| crystal | symmetry | case | theory | remark | result |
|---|---|---|---|---|---|
| Re8USc3 | P3m1, No. 156 | - | LDA | - | DOS near EF (about ±0.4 eV) 1.157 states/eV per atom; near-EF spin polarization 6.88 %; maximum site-projected spin moment 0.521 Bohr magnetons |
| wolframite-type NbGaO4 | - | - | EV93 | - | mean clamped-ion dielectric constant 5.193; zero-frequency electronic refractive index (directional average) 2.279 |
| Pt2KRbO4(010) surface | Amm2, No. 38 | 7.1 Å film | LDA | doubtful: it includes the strain energy of another functional's geometry | surface energy σ 0.3 J/m^2 |
| Al7GaP3As5 | Pm, No. 6 | zinc atom occupying an aluminum lattice site (Zn_Al) (site 6 of 7), 1 in 14 | r2SCAN+D3(BJ)-ATM | - | substitution energy 1.5 eV |
| MoO3-II | P21/m, No. 11 | bismuth atom occupying a molybdenum lattice site (Bi_Mo), 12.5% Bi | rVV10 | doubtful: differences from other cells or methods may come from unequal k-meshes, smearings or other settings | maximum site-projected spin moment 0.772 Bohr magnetons |
| Sn4Si4C3Ge5 | P1, No. 1 | gallium atom occupying a silicon lattice site (Ga_Si) (site 1 of 4), 1 in 8 | PET-MAD-S 1.6 (machine-learned potential) | - | substitution energy -0.5 eV |
| Sn4AgMgBa4 | Cm, No. 8 | - | PET-OMat-S (machine-learned potential) | - | volume 35 Å³/atom |
| ordered CsCl0.75Br0.25 | Pm-3m, No. 221 | - | r2SCAN | - | calculated width of the largest electronic gap close to EF 5.195 eV; calculated ε(lowest unoccupied) − ε(highest occupied) 5.195 eV |